Simulation summary

When the band of the O-H stretch of hydrogen-bonded OH bonded to three La (one mode per cell) at the reacting site after the step O-H* + O-HfCl3* → (O)2HfCl2* + HCl (earlier: HfCl4 binds at O-H and loses Cl as HCl) on hydroxyl-covered (0001) facet of hexagonal-phase La2O3 (10.0 OH/nm²) (1.2 nm² surface cell) is calculated with PBEsol (remark: one of several forms of this termination; the product may have lower forms), the mean internuclear distance r of the bonds taking part in the stretch is 0.997 angstrom.